Simulation summary

Crystal, Symmetry, Case, Method, Mean surface energy [J/m²], Mean tensile surface stress averaged over directions [N/m]
gamma-TiAl (001), #123, "Ti termination above Al and, on the other side, Al termination above Ti", r2SCAN, 2.31, 0.7